Calculated properties

wurtzite GaN (space group P63mc), As on N's site next to interstitial H, charge 0, spin 1/2, about Cs symmetry, nucleus: N with 4 Ga at 1.93 to 1.97 Å, 1.97 Å from the atom with the most spin; r2SCAN on HSE06 geometries (remark: this charge is never the stable one); quadrupole coupling eQVzz/h of ¹⁴N 0.35 MHz; net spin on the atom (in its Voronoi cell) 0.066 electrons
amorphous Al2O3 between TaN(001) electrodes with 4.8 more O per nm², Ta atom (bonded to 5 N at 2.05 to 2.18 Å; 2.2 Å from the defect's centre; in the electrode's outer plane) at an O vacancy (2.0 Å into the amorphous Al2O3 from the electrode's outer plane) in a stack; LAK ΔSCF on r2SCAN geometries (remark: atoms' shifts narrowly missed their lab check; one small model of the interface; the stack has a lower, rebuilt form; includes a wider rearrangement of the stack); core-level Ta 4f binding-energy shift (relative to the same atom without the defect) -0.30 eV
an N vacancy with added Cl near the interface of Si3N4 on the polar faces of Al0.25Ga0.75N, 1.2 Å into the amorphous Si3N4 from interface 1, the metal face, (0001), of Al0.25Ga0.75N against Si3N4; DFT-HSE06 (remark: one site in one model); net spin moment (charge state 0) 0.00 μB; length of the Cl atom's shortest bond, to Si (charge state 0) 2.128 Å; intrinsic atomic orbital (IAO) charge of the Cl atom (charge state 0) -0.16 e
unmodified RuAl (110) surface, ordered monolayer of the sulfonic acid C8H18O3S (R-SO3H → RSO3* + ½ H2, R = octyl), Γ = 3.19 molecules nm⁻², 2/cell; rev-vdW-DF2 (remark: this kind of calculation missed its lab check; r2SCAN+rVV10's magnetism here may be an artefact); monolayer thickness (from the uncoated surface's top atom to the molecules', not counting H) 9.2 Å
CH3* on Rh(211) at an acac precoverage of 1.7 nm⁻², 1.78 nm² cell, acac: acetylacetonate; RPBE//rev-vdW-DF2 (remark: the same calculation in rev-vdW-DF2 missed its lab check on clean surfaces; the clean surface's cell may differ in width); change in adsorption energy from the clean surface (positive if weaker) 0.05 eV
InGaZnO4 (space group P2/m), W on In's site next to interstitial O, with its cations ordered, on the In site with 6 O neighbours at a mean 2.19 Å, net spin 1 μB at charge +2 and 0 μB at charge +1, in a metastable form at charge +1; DD-r2SCAN + one-dimensional multiphonon theory with HSE06 coupling (remark: one charge is never the lowest (negative U); other routes probably dominate; such values missed their lab check badly, and real capture can be far faster); direct multiphonon capture cross-section at 300 K (electron capture at charge +2) 1.7e-17 cm²
amorphous Ga-Zn oxide (Ga:Zn = 5:1), O atom (bonded to 2 Ga and 1 Zn; 3.07 Å from the defect) at interstitial H (charge +1; as a hydroxyl; nearest metals Ga at 2.4 Å, Ga at 2.5 Å, Ga at 2.5 Å, Zn at 3.0 Å and Ga at 3.1 Å); DFT-r2SCAN (remark: not checked against measurements; a learned potential made the glass; without the cell's charged background, about 0.2 eV higher per unit of positive charge; with the core hole its sign may differ); initial-state O 1s binding-energy shift (relative to its element's mean in the defect-free film) 0.09 eV; initial-state O 1s binding-energy shift (relative to the same atom without the defect) 0.14 eV
aqueous-phase H2O2/HCl oxidation of the Si–Si bond in a Si(SiH3)2F-SiH3 cluster representing silicon, 3 extra explicit H2O, preassociated etchant at 1 mol/L, concerted oxidation; r2SCAN-D4/SMD//B3LYP-D4 (remark: this method missed its lab check); Gibbs energy barrier at 25 °C (largest rise from the reactants or any minimum reached first) 70.0 kJ/mol; log10 of the Eyring rate per bond in s⁻¹ (25 °C, 1 mol/L of preassociated etchant) 0.5
the aqueous conversion of [Zr(H3SiO4)(OH)2(H2O)3]⁺ (distorted octahedral, singlet, ligand bound by 1 O, protonated at O ×3) to [Zr(H3SiO4)(OH)2(H2O)4]⁺ (pentagonal bipyramidal, singlet, ligand bound by 1 O, protonated at O ×3), balanced by liquid water; ligand, in any protonation state: silicate; PBE0-D3(BJ)/SMD//B3LYP-D4 with no outer waters (remark: not checked against measurements); standard Gibbs energy change at 25 °C 39.1 kJ/mol
amorphous MgAl2O4, one triplet O2 molecule, at one cell's lowest site, centred 2.29 Å from the nearest atom of the undisturbed glass, closest contact O to Mg 2.24 Å; rev-vdW-DF2 on r2SCAN+rVV10 geometries (remark: not checked against measurements; a learned potential made the glass; bonds of the glass change; the search can miss sites where the gas takes an electron or reacts); solution energy (from the free gas, negative if bound) 0.37 eV
the gas-phase ligand exchange Ru(acac)2(CO)2 + Al(CH3)2Cl → Ru(acac)Cl(CO)2 + Al(acac)(CH3)2, acac: acetylacetonate; transition-state theory with Eckart tunneling on ωB97M-V//ωB97X-D3(BJ) (ωB97X-V for some structures) (remark: not checked against measurements; overstated, as the saddle lies below the reactants); log10 of the reaction probability per collision (100 °C, high-pressure limit) -1.0; log10 of the reaction probability per collision (200 °C, high-pressure limit) -2.2; log10 of the reaction probability per collision (300 °C, high-pressure limit) -2.9; log10 of the reaction probability per collision (400 °C, high-pressure limit) -3.4
Cl_O in amorphous In-Ga-Zn-O (In:Ga:Zn = 2:1:2), on O site, pre-defect bond distances to Zn/In/In = 1.98/2.08/2.09 Å; HISS (remark: a learned potential made the glass; not checked against measurements; one site in one model); Fermi level, counted upwards from the conduction band minimum, at which the ion takes two electrons and parts into a neutral O vacancy and a distant ion (charge +1) -0.05 eV
4H-SiC (space group P63mc), Si on C's site next to vanadium (V, which isn't a vacancy) on Si's site, 4H polytype, charge -1, C3v symmetry, atom: the defect's Si, with 3 Si and 1 V as neighbours; RPBE at r2SCAN's lattice; single-atom (Einstein) wavenumber (stiffest axis, with all other atoms held) 472 cm-1
m-HfO2(-111) fluorinated to 18.3 F per nm², reaction Hf* + 4 F* + 2 CH3OH(g) → Hf vacancy + HfF2(OCH3)2(g) + 2 HF(g) at a top Hf atom (originally bonded to 6 F; already out on the surface, 6.3 Å from its lattice site), on a reconstructed surface, cell area 1.31 nm²; RPBE//r2SCAN+rVV10 (remark: r2SCAN+rVV10 missed its lab check on which materials etch; the surface has many rebuilt forms, and lower ones may exist; the surface is metastable, as it has a lower form); overall reaction energy per atom removed 1.82 eV
reaction Ni(CH2CHCH2)(Cp)* + H* → Ni(Cp)* + CH3CHCH2* on Ni(111); harmonic transition-state theory on r2SCAN+rVV10//rev-vdW-DF2 (remark: the same calculation in rev-vdW-DF2 missed its lab check on barriers; the program warned about an electronic state; the path may rise further; only an estimate, as no saddle converged); log10 of the forward rate constant in s⁻¹ (200 °C, per site at unit coverages) 2.5; log10 of the forward rate constant in s⁻¹ (300 °C, per site at unit coverages) 4.2; log10 of the forward rate constant in s⁻¹ (400 °C, per site at unit coverages) 5.5; log10 of the backward rate constant in s⁻¹ (300 °C, per site at unit coverages) -7.0
interstitial La in amorphous Pd80Si20, relaxed from the largest voids, site-averaged; DFT-r2SCAN (remark: a learned potential made the glass); Bader charge of La (at rest) 1.53 e; Bader volume of La (at rest) 18.5 Å³; magnetic moment of La (at rest) 0 μB; distance from La to its nearest atom (at rest) 2.74 Å
sphalerite (zinc sulfide), silver replacing zinc, spin magnetic moments of 1 and 0 μB in charge states 0 and -1, respectively; r2SCAN + one-dimensional multiphonon theory with HSE06 coupling (remark: from an extrapolated curve; other routes probably dominate; such values missed their lab check badly, and real capture can be far faster); direct multiphonon capture cross-section at 300 K (hole capture at charge -1) 1.2e-14 cm²
La-doped HfO2/SiO2 bilayer on the Si(001) substrate, Hf atom (bonded to 6 O at 1.95 to 2.75 Å; 0.3 Å into the amorphous SiO2 from the SiO2/HfO2 interface nearest the channel's upper face) in a stack; DFT-HSE06 (remark: one small model of the interface); intrinsic-atomic-orbital (IAO) charge of Hf (ground state) 1.61 e
bare Si(111), with adatoms and rest atoms (2×2), C atom (bonded to 2 H, O and C) of intact adsorbed EtOH, coverage 0.65 per nm²; HSE06 ΔSCF on r2SCAN+rVV10 geometries (remark: the real surface's full reconstruction is left out; less sure, as electrons probably drifted into a level that the hole pulls down); core-level C 1s binding energy (from the vacuum level of the adsorbate-free surface, calibrated to one measured line) 292.60 eV
monoclinic ZrO2 (space group P21/c), N on O's site next to Ti on Zr's site, charge 0, spin 1/2, on the O site with 3 Zr at a mean 2.09 Å, about C1 symmetry, nucleus: Zr with 6 O at 2.05 to 2.25 Å and 1 N at 2.18 Å, 2.18 Å from the atom with the most spin; PBEsol on HSE06 geometries (remark: not checked against measurements; this charge is never the stable one); quadrupole coupling eQVzz/h of ⁹¹Zr -25.5 MHz
polar orthorhombic (Pca21) HfO2 with Al on 6.25% of the cation sites and H on 3.12% of the anion sites, stress-free, one quasi-random Hf30Al2O62H2 cell; r2SCAN+rVV10; effective coordination number of Al 5.8; mean bond length of Al 1.941 Å; effective coordination number of Hf 6.7; mean bond length of Hf 2.120 Å; effective coordination number of O 3.3; mean bond length of O 2.108 Å
amorphous Hf0.5Zr0.5O2 on an amorphous SiO2 substrate, O atom (bonded to 3 Zr at 2.00 to 2.22 Å; 2.2 Å from the defect's centre; 5.2 Å into the amorphous Hf0.5Zr0.5O2 from the interface) at an O vacancy (charge -2; 5.6 Å into the amorphous Hf0.5Zr0.5O2 from the interface) in a stack; HSE06 ΔSCF (remark: atoms' shifts narrowly missed their lab check; one small model of the interface; includes a wider rearrangement of the stack); core-level O 1s binding-energy shift (relative to the mean line inside the amorphous Hf0.5Zr0.5O2 without the defect) -0.64 eV
aqueous substitution reaction between H3PO4 and Sn(OH)(CH3)2(OSn(OH)2(CH3)) yielding Sn(OH)(CH3)2(OP(O)(OH)2) and Sn(OH)3(CH3), non-ionized species at 1 mol·L⁻¹ in pure water, solvent not modeled explicitly; LC-ωPBE-D3(BJ)/SMD//B3LYP-D4 (remark: checked against only a few measurements); Gibbs energy of reaction at 25 °C -47.0 kJ/mol
free-standing (101) slab of tetragonal (P42/nmc) ZrO2 with 6 cation layers, indexed on a 3.6 × 3.6 × 5.2 Å cell, with 2 H2O taken up on each face, doped with 2 Al for Zr and 1 O vacancy per 45 Å² cell, dopants in the outermost cation layer; one-shot HSE06 on r2SCAN+rVV10 orbitals and geometries (remark: not checked against measurements; includes a lasting rearrangement of the host); solution energy (taking up corundum and giving off monoclinic ZrO2) 0.195 eV per Al